First-principles data

At the HISS level, Pd on Ga's site in β-Ga2O3 in C2/m (on the Ga site with 6 O neighbours at a mean 2.00 Å, net spin 0 μB at charge +1 and 1 μB at charge 0) (remark: such values missed their lab check) shows a relaxation energy in charge state +1, from the equilibrium geometry of charge state 0 of 1.34 eV, a dimensionless Huang–Rhys coupling constant S for the defect relaxing in charge state +1 from its charge 0 geometry of 24, a 1D effective phonon energy ħΩ, charge +1, +1/0 CCD of 52 meV, a relaxation energy in charge state 0, from the equilibrium geometry of charge state +1 of 1.37 eV, a dimensionless Huang–Rhys coupling constant S for the defect relaxing in charge state 0 from its charge +1 geometry of 28 and a 1D effective phonon energy ħΩ, charge 0, +1/0 CCD of 44 meV.